YSc2Ge (P4/mmm) | r2SCAN | max. atomic moment: 0.24 μB | volume magnetization μ0M: 0.00 T | unsigned degree of spin polarisation at EF: 0.0 % | energetic preference for ferromagnetism over the lowest-lying alternative ordering: -2 meV per magnetic atom
Al1 F7 K1 La1 (P2_1, no. 4) | r²SCANh | mean atomic volume: 13.7 Å3/atom
Ba3 In2 P4 (C2/c, no. 15), start: r²SCAN | G0W0 from r²SCAN | G0W0-corrected r2SCAN minimum direct band gap: 1.96 eV | minimum direct gap minus fundamental gap from G0W0 on top of r2SCAN: 0.00 eV
F4 Fe5 O4 (R3m, no. 160) | r²SCAN+U | mean atomic volume: 12.1 Å3/atom
C1 K1 N1 O1 (R-3c, no. 167) | r²SCAN+rVV10 | mean atomic volume: 13.7 Å3/atom
Ag2O (Fd-3m) | PBE | net spin moment: 0.15 μB per atom
Fe1 O3 V1 (Pna2_1, no. 33) | r²SCAN+U | max. atomic moment: 3.40 μB | volume magnetization μ0M: 0.00 T; vs observed: Fe1 O3 V1 (phase not stated): saturation moment per atom = 0.03 μB (4.2 K, at 11 kG, weak net moment, vibrating coil magnetometer)
F8 Pb1 Sn1 (Cmmm, no. 65) | optB86b-vdW | mean atomic volume: 14.2 Å3/atom